Compound; Symmetry; System; experiment; Method; Computed band gap [eV]
monoclinic ordered Sr2Cd0.5Hg0.5As2; Cm; under biaxial strain of +0.5% in the (001) plane; -; DFT-HSE06; 0.86
monoclinic N6Zn; C2; under biaxial strain of -2.4% in the (001) plane; -; optB88-vdW; 3.43
tetragonal AsCuNa2S4; I-42m; -; -; v2-sregTM; 0.94
high-temperature hexagonal barium aluminate; -; -; BaAl2O4 (P63): band gap = 5.8 eV (approximate); DFT-HSE06; 5.61
tetragonal ordered AuGa0.25Al0.75; P4/mmm; with the lattice vectors of Rh4GaAl3; -; SCAN; 0.00
rhombohedral barium hexafluorotitanate; R-3m; -; -; GW (G0W0 from r2SCAN); 8.52
VMnIn; I4mm; -; -; DFT-r2SCAN; 0.00
orthorhombic ordered Mg0.2Zn0.8Se0.2Te0.8; Imm2; +1.2% strain applied along the [001] axis; -; DFT-HSE06; 2.21